Calculated properties

r2SCAN+SOC gives In₄AlP₃Sb₂ in Imm2 (remark: doubtful: it includes the strain energy of another functional's geometry) a formation enthalpy of -0.31 eV/atom.